DFT results

Ta2AsP (Pc)
functional: revPBE
remark: doubtful: it includes the strain energy of another functional's geometry
E_mix (ref. TaP and TaAs, both I41md): 22.73 meV/atom